Computed values

| Formula | Symmetry | Case | Theory | Remark | Result |
|---|---|---|---|---|---|
| ZrPtZnIn | F4̄3m, No. 216 | - | PBEsol | - | lowest q = 0 optical phonon frequency ν_opt (minus sign if imaginary) 100.2 1/cm |
| WZnAl2 | I-4m2 | - | PET-MAD-S 1.6 (machine-learned potential) | - | lowest q = 0 optical phonon frequency ν_opt (minus sign if imaginary) 147.8 1/cm |
| Ba₃GeO₅ | P4̄3m, No. 215 | - | HSE12 | - | lowest q = 0 optical phonon frequency ν_opt (minus sign if imaginary) 61.02 1/cm |
| thallium fluoride (TlF) | P4/nmm, No. 129 | at 2 GPa | r²SCAN+rVV10 | - | lowest q = 0 optical phonon frequency ν_opt (minus sign if imaginary) 43.43 1/cm |
| CaFe2O4-type strontium indate | - | - | MACE-MPA-0 (machine-learned potential) | - | lowest q = 0 optical phonon frequency ν_opt (minus sign if imaginary) 64.10 1/cm |
| SrMg₂P₂ | P3̄m1, No. 164 | +0.8% uniaxial strain along [0001] | PBEsol | - | lowest q = 0 optical phonon frequency ν_opt (minus sign if imaginary) 127.4 1/cm; average lattice thermal conductivity at 300 K 6.505 W m-1 K-1; lattice thermal conductivity perpendicular to the c axis at 300 K 6.933 W m-1 K-1; κL along the c axis at 300 K 5.651 W m-1 K-1; average κL at 300 K (isotopically pure) 6.587 W m-1 K-1 |
| Zr₄ZnInN₂ | P6̄m2, No. 187 | - | PBEsol | - | lowest q = 0 optical phonon frequency ν_opt (minus sign if imaginary) 65.14 1/cm; phonon-limited in-plane resistivity ρab at 300 K 53.88 μΩ-cm; e-ph resistivity at 300 K (I ∥ c) 110.8 μΩ-cm; electron-phonon coupling constant λ 0.546; electronic mean free path at T = 300 K 4.758 nm |
| TaPd₂ | Immm, No. 71 | -1.5% uniaxial strain along [001] | PET-OMat-S (machine-learned potential) | - | lowest q = 0 optical phonon frequency ν_opt (minus sign if imaginary) 111.5 1/cm |
| BaSrCa₂Sb₂O | I4mm, No. 107 | -3.6% biaxial strain in the (001) plane, other dimensions held | HSE06 | - | lowest q = 0 optical phonon frequency ν_opt (minus sign if imaginary) 66.55 1/cm |
| Ca₄Bi₆O₁₃ | Amm2, No. 38 | at 15 GPa | HSE06 | - | lowest q = 0 optical phonon frequency ν_opt (minus sign if imaginary) 60.18 1/cm |
| delta-AuSn | P6₃/mmc, No. 194 | +1% uniaxial strain along [11-20] | PBEsol | doubtful: the k-mesh, or the interpolation on it, may be too coarse | lowest q = 0 optical phonon frequency ν_opt (minus sign if imaginary) 52.98 1/cm; electron-phonon coupling constant λ 0.487; electronic mean free path at T = 300 K 10.53 nm |
| HfV₃Al₂C₂ | P3m1, No. 156 | - | PET-OMat-S (machine-learned potential) | - | lowest q = 0 optical phonon frequency ν_opt (minus sign if imaginary) 81.41 1/cm |
| TiPd4 | I4/m | - | HSE06 | - | lowest q = 0 optical phonon frequency ν_opt (minus sign if imaginary) 109.6 1/cm |
| TiTaGe | I4/mmm | - | PBEsol | - | lowest q = 0 optical phonon frequency ν_opt (minus sign if imaginary) 116.0 1/cm |
| β-indium monoselenide | - | - | LDA | - | lowest q = 0 optical phonon frequency ν_opt (minus sign if imaginary) 15.50 1/cm |
| AlZrIn₆ | P4/mmm, No. 123 | - | PET-MAD-S 1.6 (machine-learned potential) | - | lowest q = 0 optical phonon frequency ν_opt (minus sign if imaginary) 50.58 1/cm |
| Na₃TeF | Pm3̄m, No. 221 | -2.4% biaxial strain in the (001) plane | MACE-MPA-0 (machine-learned potential) | - | lowest q = 0 optical phonon frequency ν_opt (minus sign if imaginary) 108.1 1/cm |
| NiAuIn | Imma, No. 74 | +1% uniaxial strain along [010] | r2SCAN | - | lowest q = 0 optical phonon frequency ν_opt (minus sign if imaginary) 20.32 1/cm |
| cobalt carbodiimide (CoCN₂) | P6₃/mmc, No. 194 | -3% biaxial strain in the (0001) plane | r2SCAN | - | lowest q = 0 optical phonon frequency ν_opt (minus sign if imaginary) 84.79 1/cm |
| MgYNS | P4/mmm, No. 123 | - | LDA | - | lowest q = 0 optical phonon frequency ν_opt (minus sign if imaginary) -245.4 1/cm |
| Be₄CdTe₅ | I4̄m2, No. 119 | - | r2SCAN | - | lowest q = 0 optical phonon frequency ν_opt (minus sign if imaginary) 40.90 1/cm |
| OsSi₄P₄ | P1, No. 1 | -3% uniaxial strain along [010] | r2SCAN | - | lowest q = 0 optical phonon frequency ν_opt (minus sign if imaginary) 192.6 1/cm; ⟨ε∞⟩ 13.28; directionally averaged long-wavelength refractive index 3.644 |
| yttrium(III) selenide (Y₂Se₃) | Fddd, No. 70 | on the lattice of Y2S3 | MACE-MPA-0 (machine-learned potential) | - | lowest q = 0 optical phonon frequency ν_opt (minus sign if imaginary) 42.43 1/cm |
| Ga₄AlAs₅ | I4̄, No. 82 | - | HISS | - | lowest q = 0 optical phonon frequency ν_opt (minus sign if imaginary) 101.9 1/cm |
| Nb3W2V | P4/mmm | - | vdW-DF3-opt1 | - | lowest q = 0 optical phonon frequency ν_opt (minus sign if imaginary) 66.71 1/cm |
| Hf₂ZrS₆ | Cm, No. 8 | +1% uniaxial strain along [100] | r2SCAN | - | lowest q = 0 optical phonon frequency ν_opt (minus sign if imaginary) 60.62 1/cm; ⟨ε∞⟩ 8.663; directionally averaged long-wavelength refractive index 2.943 |
| Al₅P₃Bi₂ | R3m, No. 160 | on the lattice of Al5P3Sb2 | PBEsol | - | lowest q = 0 optical phonon frequency ν_opt (minus sign if imaginary) 21.30 1/cm |
| chalcopyrite zinc silicon nitride | - | - | HISS | - | lowest q = 0 optical phonon frequency ν_opt (minus sign if imaginary) 197.1 1/cm |
| orthorhombic bismuth metasilicate | Cmc2₁, No. 36 | -0.5% biaxial strain in the (100) plane | PBEsol | - | lowest q = 0 optical phonon frequency ν_opt (minus sign if imaginary) 60.04 1/cm; ⟨ε∞⟩ 5.027; directionally averaged long-wavelength refractive index 2.242 |
| Rh2ZnIn | P4/mmm | - | PBEsol | - | lowest q = 0 optical phonon frequency ν_opt (minus sign if imaginary) 134.2 1/cm |
| ScNbO4 | F-43m | - | HSE06 | - | lowest q = 0 optical phonon frequency ν_opt (minus sign if imaginary) 50.54 1/cm |
| CsKSn₂O₃ | C2, No. 5 | on the lattice of CsKPb2O3 | PBEsol | - | lowest q = 0 optical phonon frequency ν_opt (minus sign if imaginary) 39.45 1/cm; ⟨ε∞⟩ 4.714; directionally averaged long-wavelength refractive index 2.171 |